Simulation summary

When trigonal CaMg2Hf9N3 (P-3m1) is calculated with rMS-RPBEl (remark: doubtful: it includes the strain energy of another functional's geometry), the enthalpy of mixing ΔH_mix from the Pm-3m end members MgHf3N and CaHf3N is 18.12 meV atom⁻¹.